Computed values

compound, system, method, remark, result
InGaZnO4 quenched into the amorphous state at 3 K ps⁻¹, "Ga atom (bonded to 4 O; 3.79 Å from the defect) at an O vacancy holding one H (charge -1; as H on metal; the missing O was bonded to 2 In and 1 Zn; nearest metals Zn at 1.4 Å, Ga at 1.5 Å, In at 2.4 Å, Zn at 2.9 Å and Zn at 3.5 Å)", r²SCAN, "such values missed their lab check; a learned potential made the glass; metals trap two of the electrons, and in HSE06 such forms are almost never as stable as charge +1", C_Q(⁷¹Ga) 12.5 MHz; asymmetry parameter η of the electric field gradient tensor 0.17
CH3C* → CH2C* + H* on Mo(110), -, r²SCAN+rVV10//rev-vdW-DF2, the same calculation in rev-vdW-DF2 missed its lab check, reaction barrier measured from the adsorbed reactant 0.55 eV